With r2SCAN-D4/SMD//B3LYP-D4, we obtain for wet-chemical oxidation of the Si-H bond in Si(OH)3-H with an aqueous H2O2 solution (with 3 more explicit water molecules and 1 mol dm⁻³ etchant, oxidation in more than one step, not the most favourable route found) (remark: this method missed its lab check) a Gibbs free energy barrier at 25 °C (largest rise from the reactants or any preceding minimum) of 80.9 kJ/mol. With optB88-vdW//rev-vdW-DF2, we obtain for the reaction Al(CH3)Cl2* → AlCl2* + CH3* on Cu(111) (remark: this method puts whole depositions too far uphill) a ΔE_rxn (species adsorbed separately) of 0.60 eV. Calculations on H_i in a-In-Zn-O (In:Zn = 1:2) (156-atom model no. 6, EF = E_CBM, chemical potential from ½H2) with DFT (r2SCAN) (remark: a learned potential made the glass; the activation energy is too high, to judge by measurements) yield an E_form,min + E_mig (long-range), charge +1 of -0.04 eV. Calculations on Zn-site Sr (Sr_Zn) in B4 zinc oxide (Δμi = 0 for all elements, relative to the elemental phases) with r2SCAN with HSE06 band edges (remark: not converged with the cell's size; not checked against measurements) yield a defect formation energy E^f for a mid-gap Fermi level of -1.74 eV and a favoured charge state with the Fermi energy at the middle of the band gap of 0.00 e. Calculations on rock salt AlN with Li on 16.7% of the cation sites and V on 16.7% of the cation sites (stress-free, one quasi-random Al32Li8V8N48 cell) with DFT (r2SCAN) (remark: the same calculation in r2SCAN+rVV10 missed its lab check; a structure wasn't relaxed in its final electronic state; a structure has almost no gap, so the k-mesh may be too coarse; sensitive to the k-mesh or electronic state) yield an energy relative to the wurtzite-type (B4) structure of 42.5 meV per formula unit. With HSE06 on r2SCAN geometries, we obtain for an In atom (neighbours O at 2.07, 2.16, 2.19, 2.21 and 2.24 Å; nearest metal Zn at 2.93 Å; 2.05 Å from the defect) at an O vacancy (charge +1; the missing O was bonded to 1 In and 3 Zn; nearest metals Zn at 1.6 Å, In at 2.1 Å, Zn at 2.1 Å, Zn at 2.5 Å and Zn at 3.1 Å) in amorphous In-Zn oxide (In:Zn = 1:3) (remark: a learned potential made the glass; it may ionize in a larger cell; this form is never the stable one in HSE06) a l = 0 component of the spin population in the atom's PAW augmentation sphere of 0.011 electrons, an atomic p spin population (PAW sphere) of 0.003 electrons and a d component of the site-projected spin magnetisation (PAW sphere) of 0.002 electrons. With DFT (r2SCAN), we obtain for Mo at the (10-12)[1-210] symmetric tilt grain boundary in hcp Ru (substituting for Ru, 5.84 solute atoms per nm²) a min. Mo-Ru interatomic distance, d_min of 2.57 Å, a minimum Mo-Mo distance of 2.70 Å, a Bader partial charge on the Mo solute of 0.69 e and a GB expansion along the plane normal, referenced to the clean GB of 0.05 Å. With hybrid DFT (HSE06), we obtain for tetragonal (P42/nmc) Hf0.5Zr0.5O2 with Mo on 12.5% of the cation sites and compensating vacancies on 6.25% of the cation sites (stress-free, one quasi-random Zr14Hf12Mo4O64 cell) (remark: not checked against measurements; the tetragonal cell is distorted, and is tetragonal only on average) a mean optical dielectric constant of 4.63.